Calculated properties

compound & space group & case & theory & remark & result \\
\hline
FeS$_{6}$F$_{2}$ & P$\bar{1}$ & no spin & MS0 & doubtful: it includes the strain energy of another functional's geometry & energy relative to the ferromagnetic start 807.1 meV per Fe atom \\
MgMnF6 & Fm-3m & spins up-down-up-down & GGA-PBEsol & - & net magnetic moment 0.00 μB/atom \\